Calculated properties

Calculations on gaseous TiF3(NH3) (name: amminetrifluorotitanium) with ωB97M-V//ωB97X-D3(BJ) yield a Ti 3d contribution to the orbital from which the electron is removed in vertical ionisation of 78 %, a F 2p contribution to the orbital from which the electron is removed in vertical ionisation of 11 %, a portion of the vertically ionised orbital falling outside the shells occupied in the free atoms of 9 % and an rms radius of the hole orbital for vertical ionization of 1.1 Å.
With ωB97M-V//ωB97X-D3(BJ), we obtain for gaseous Ti(OEt)3 (name: triethoxotitanium) a Ti 3d contribution to the orbital from which the electron is removed in vertical ionisation of 76 %, a Ti 4s contribution to the orbital from which the electron is removed in vertical ionisation of 17 %, a portion of the vertically ionised orbital falling outside the shells occupied in the free atoms of 5 % and an rms radius of the hole orbital for vertical ionization of 1.2 Å.